First-principles data

m-HfO$_2$, complex formed by titanium incorporated on the hafnium sublattice and sulfur incorporated on the oxygen sublattice, charge -1, spin 1/2, on the O site with 3 Hf at a mean 2.08 Å, about C1 symmetry, nucleus: Hf with 6 O at 2.04 to 2.29 Å and 1 S at 2.49 Å, 3.95 Å from the atom with the most spin; hybrid DFT (HSE06); net spin on the atom (in its Voronoi cell) 0.008 electrons; net d spin on the atom (in its PAW sphere) 0.007 electrons
bixbyite In$_2$O$_3$ (space group Ia$\bar{3}$, cubic), complex formed by silicon incorporated on the indium sublattice and magnesium incorporated on the indium sublattice, charge +1, spin 1/2, on the In site with 6 O at a mean 2.18 Å and the In site with 6 O at a mean 2.19 Å, about C1 symmetry, nucleus: Si with 4 O at 1.66 to 1.70 Å, part of the defect, 2.81 Å from the atom with the most spin; hybrid DFT (HSE06) (remark: a lower, rearranged state exists); net spin on the atom (in its Voronoi cell) -0.005 electrons; net p spin on the atom (in its PAW sphere) -0.002 electrons; net d spin on the atom (in its PAW sphere) -0.001 electrons
hexagonal La$_2$O$_3$ (space group P$\bar{3}$m1, trigonal), copper incorporated on the lanthanum sublattice, charge +1, spin 1/2, about C1 symmetry, nucleus: La with 7 O at 2.26 to 2.80 Å, 2.75 Å from the atom with the most spin; r2SCAN on HSE06 geometries (remark: a lower, rearranged state exists); net spin on the atom (in its Voronoi cell) -0.006 electrons
bixbyite Y$_2$O$_3$, complex formed by a vacant yttrium site and silicon incorporated on the yttrium sublattice, charge -1, spin 1/2, on the Y site with 6 O at a mean 2.28 Å and the Y site with 6 O at a mean 2.28 Å, about C1 symmetry, nucleus: Si with 4 O at 1.65 to 1.69 Å, part of the defect, 3.04 Å from the atom with the most spin; hybrid DFT (HSE06) (remark: this charge is never the stable one); net spin on the atom (in its Voronoi cell) -0.003 electrons; net p spin on the atom (in its PAW sphere) -0.001 electrons; net d spin on the atom (in its PAW sphere) -0.001 electrons
4H-SiC, complex formed by a vacant carbon site and vanadium incorporated on the silicon sublattice, 4H polytype, charge -2, spin 1/2, on the hexagonal site of C and the quasi-cubic site of Si, about Cs symmetry, nucleus: C with 4 Si at 1.88 to 1.91 Å, 2.85 Å from the atom with the most spin; r2SCAN on HSE06 geometries; net spin on the atom (in its Voronoi cell) -0.010 electrons
tetragonal rutile SnO$_2$, complex formed by tantalum incorporated on the tin sublattice and gallium incorporated on the tin sublattice, charge +1, spin 1/2, about Cs symmetry, nucleus: Sn with 6 O at 2.06 to 2.07 Å, 4.66 Å from the atom with the most spin; PBEsol on HSE06 geometries; net spin on the atom (in its Voronoi cell) -0.001 electrons
alpha-quartz SiO2 (space group P3221), N on O's site next to Zr on Si's site, charge +2, spin 1/2, about C1 symmetry, nucleus: Si with 3 O at 1.58 to 1.69 Å and 1 N at 1.79 Å, 1.79 Å from the atom with the most spin; r2SCAN on HSE06 geometries; net spin on the atom (in its Voronoi cell) 0.007 electrons
zircon-type HfSiO$_4$, complex formed by a hydrogen interstitial defect and yttrium incorporated on the hafnium sublattice, charge +1, spin 1/2, about C1 symmetry, nucleus: Hf with 8 O at 2.05 to 2.30 Å, 2.18 Å from the atom with the most spin; PBEsol on HSE06 geometries; net spin on the atom (in its Voronoi cell) -0.007 electrons
diamond cubic Si (space group Fd-3m), Zn on Si's site next to interstitial Co, charge 0, spin 1/2, about Cs symmetry, nucleus: Si with 3 Si at 2.33 to 2.35 Å, 1 Co at 2.59 Å and 1 Zn at 2.60 Å, 2.59 Å from the atom with the most spin; hybrid DFT (HSE06) (remark: the ground state is unsure; may be spin-contaminated); net spin on the atom (in its Voronoi cell) -0.245 electrons; net s spin on the atom (in its PAW sphere) -0.009 electrons; net p spin on the atom (in its PAW sphere) -0.103 electrons
zinc-blende SiGe (space group F-43m), Ag on Si's site, an ordered alloy, charge 0, spin 1/2, about Cs symmetry, nucleus: Si with 4 Ge at 2.37 to 2.41 Å, 2.37 Å from the atom with the most spin, mean of 2 alike; PBEsol on HSE06 geometries (remark: not the lowest state that a search found; not HSE06's ground state; may be spin-contaminated; sensitive to the k-mesh); net spin on the atom (in its Voronoi cell) 0.035 electrons
zinc-blende InP (space group F-43m), In on P's site, charge +2, spin 1, about C3v symmetry, nucleus: P with 4 In at 2.55 to 2.56 Å, 8.15 Å from the atom with the most spin, mean of 3 alike; r2SCAN on HSE06 geometries (remark: the ground state is unsure); net spin on the atom (in its Voronoi cell) 0.013 electrons
diamond (C), substitutional silver dopant, charge 0, spin 3/2, about Td symmetry, nucleus: C with 4 C at 1.52 to 1.55 Å, 3.93 Å from the atom with the most spin, mean of 12 alike; r2SCAN on HSE06 geometries; net spin on the atom (in its Voronoi cell) 0.035 electrons
alpha-GaN, complex formed by a vacant gallium site and zinc incorporated on the gallium sublattice, charge -1, spin 3/2, about C1 symmetry, nucleus: Ga with 4 N at 1.93 to 1.95 Å, 5.16 Å from the atom with the most spin; PBEsol on HSE06 geometries; net spin on the atom (in its Voronoi cell) 0.000 electrons
sapphire (Al$_2$O$_3$), complex formed by a copper interstitial defect and calcium incorporated on the aluminum sublattice, charge -1, spin 1/2, about C3 symmetry, nucleus: Cu with 6 O at 2.10 to 2.24 Å and 1 Al at 2.14 Å, part of the defect, 2.14 Å from the atom with the most spin; PBEsol on HSE06 geometries (remark: this charge is never the stable one); net spin on the atom (in its Voronoi cell) 0.193 electrons
zinc-blende GaP (space group F-43m), Nb on Ga's site, charge +1, spin 1/2, about D2d symmetry, nucleus: P with 4 Ga at 2.35 to 2.37 Å, 5.94 Å from the atom with the most spin, mean of 4 alike; PBEsol on HSE06 geometries; net spin on the atom (in its Voronoi cell) -0.002 electrons
ordered Hf$_{0.5}$Zr$_{0.5}$O$_2$ (space group Pc, monoclinic), complex formed by tungsten incorporated on the hafnium sublattice and strontium incorporated on the hafnium sublattice, polar orthorhombic phase, Hf and Zr in alternate (001) planes, charge +1, spin 1/2, about C1 symmetry, nucleus: Hf with 7 O at 2.03 to 2.27 Å, 2.08 Å from the atom with the most spin; hybrid DFT (HSE06) (remark: this charge is never the stable one); net spin on the atom (in its Voronoi cell) -0.014 electrons; net s spin on the atom (in its PAW sphere) -0.001 electrons; net p spin on the atom (in its PAW sphere) -0.001 electrons; net d spin on the atom (in its PAW sphere) -0.013 electrons
diamond-cubic Ge (space group Fd-3m), N on Ge's site next to interstitial O, at the measured lattice, charge 0, spin 1/2, about C1 symmetry, nucleus: Ge with 4 Ge at 2.45 Å, 4.03 Å from the atom with the most spin, the lower in isotropic coupling's size of 2 such; PBEsol on HSE06 geometries; net spin on the atom (in its Voronoi cell) 0.034 electrons
monoclinic Ga$_2$O$_3$, complex formed by lithium incorporated on the gallium sublattice and aluminum incorporated on the gallium sublattice, charge +1, spin 3/2, on the Ga site with 4 O at a mean 1.84 Å and the Ga site with 6 O at a mean 2.00 Å, about C1 symmetry, nucleus: Ga with 4 O at 1.82 to 1.89 Å, 3.64 Å from the atom with the most spin; hybrid DFT (HSE06) (remark: the ground state is unsure); net spin on the atom (in its Voronoi cell) -0.006 electrons; net s spin on the atom (in its PAW sphere) -0.005 electrons; net p spin on the atom (in its PAW sphere) -0.010 electrons; net d spin on the atom (in its PAW sphere) 0.005 electrons
β-Si3N4 (space group P63/m), Mg on Si's site next to Si on N's site, charge -2, spin 1/2, on the N site with 3 Si at a mean 1.74 Å, about Cs symmetry, nucleus: Si with 2 Si at 2.21 Å and 1 Mg at 2.46 Å, part of the defect and with the most spin; hybrid DFT (HSE06); net spin on the atom (in its Voronoi cell) 0.473 electrons; net s spin on the atom (in its PAW sphere) 0.010 electrons; net p spin on the atom (in its PAW sphere) 0.212 electrons; net d spin on the atom (in its PAW sphere) 0.006 electrons
zircon (ZrSiO$_4$), complex formed by a hydrogen interstitial defect and fluorine incorporated on the oxygen sublattice, charge -1, spin 1/2, about C1 symmetry, nucleus: F with 1 Si at 1.96 Å, 1 H at 2.03 Å and 2 Zr at 2.25 to 2.30 Å, part of the defect, 2.3 Å from the atom with the most spin; hybrid DFT (HSE06); net spin on the atom (in its Voronoi cell) 0.022 electrons; net p spin on the atom (in its PAW sphere) 0.001 electrons
zinc-blende GaAs (space group F-43m), S on As's site next to a vacancy of Ga, charge 0, spin 1, about Cs symmetry, nucleus: Ga with 4 As at 2.46 to 2.48 Å, 4.5 Å from the atom with the most spin, mean of 2 alike; hybrid DFT (HSE06) (remark: the ground state is unsure); net spin on the atom (in its Voronoi cell) 0.034 electrons; net s spin on the atom (in its PAW sphere) 0.002 electrons; net p spin on the atom (in its PAW sphere) 0.021 electrons; net d spin on the atom (in its PAW sphere) 0.005 electrons
orthorhombic Si$_2$N$_2$O (space group Cmc2$_1$, orthorhombic), complex formed by a nitrogen-on-oxygen antisite defect and boron incorporated on the silicon sublattice, charge -1, spin 1/2, about C1 symmetry, nucleus: Si with 4 N at 1.69 to 1.75 Å, 1.69 Å from the atom with the most spin; r2SCAN on HSE06 geometries; net spin on the atom (in its Voronoi cell) 0.011 electrons
2H-AlN, complex formed by oxygen incorporated on the nitrogen sublattice and germanium incorporated on the aluminum sublattice, charge +1, spin 1/2, about Cs symmetry, nucleus: Al with 4 N at 1.87 to 1.90 Å, 3.09 Å from the atom with the most spin, mean of 2 alike; PBEsol on HSE06 geometries (remark: this charge is never the stable one); net spin on the atom (in its Voronoi cell) 0.013 electrons